When Mo(C6H6)2 adsorbed on amorphous SiO2 with 4.1 OH per 100 Å² of surface (cell footprint 1.45 nm²) is calculated with ωB97M-V//r2SCAN+rVV10 (remark: not checked against measurements; a structure isn't fully relaxed; one patch of a glass that a learned potential made; the slab has a lower form), the molecular adsorption energy (negative if bound) is -1.14 eV.